First-principles data

1. MgCd3Sn2O8 (Pm): HSE avg. distance from Cd to its 6 NNs 2.343 angstrom, avg. distance from Mg to its 6 NNs 2.210 angstrom
2. Al3GaGe2O10 (Pnn2): r²SCAN volume 11.6 Å^3/atom
3. CsGaH4 (Pnma): HISS+SOC calculated minimum vertical band gap 6.620 eV
4. MnPdTe2 (R3m), sheet, 1 layer: r²SCAN (remark: doubtful) work function φ 5.03 eV
5. La4Se7S (P1): r²SCAN volume 25.9 Å^3/atom
6. Au4Al (I4/m), (100)-oriented surface, 10.8 Å thick film: SCAN+rVV10 (remark: doubtful: it includes the strain energy of another functional's geometry) specific surface energy 1.24 J/m^2
7. Mg4AgCu (I422), (100)-oriented surface, 13.0 Å thick film: r²SCAN work function φ 3.52 eV
8. Au3AgBi2In2 (Pmmm): r²SCAN (remark: doubtful: it includes the strain energy of another functional's geometry) enthalpy of mixing ΔH_mix from the Pmmm end members Au3Ag3In2 and Au3Bi3In2 52.32 meV/atom
9. InSiS3 (C2/m): HSE06+D3 (remark: doubtful: it relaxed to a cell whose proportions differ from the given one's by over 8%) calculated minimum vertical band gap 2.161 eV, m_h* (harmonic average over directions) 1.133 m_0
10. La3ZnIn2 (P4/mmm), (110)-oriented surface, 10.6 Å thick film: HSE03+SOC calculated band-gap energy 0.00 eV
11. MoN2 (P-6m2), Cr substituting for Mo, 1 in 12: r²SCAN unit cell dimension a 2.892 angstrom, lattice parameter c 3.861 angstrom, doped-site bond distance d_avg, averaged over the 6 nearest neighbours 2.025 angstrom, lattice volume change on a per-atom basis -1.331 %
12. V5Ni (Cmmm): MACE-MPA-0 (machine-learned potential) bulk modulus K 190 GPa
13. Ge3SSeTe (Cm), (010)-oriented surface, 5.9 Å thick film: r²SCAN ionisation energy 4.84 eV
14. Mg3Ni2PdGa3 (P-6): r²SCAN E_f -0.38 eV/atom
15. Ag3Cu (P4/nmm): HSE electronic density of states near the Fermi level (within about 0.4 eV) 0.257 states/eV per atom
16. Pd8AuZn2 (C2/m): mBEEF (remark: doubtful: it includes the strain energy of another functional's geometry) E_f -0.28 eV/atom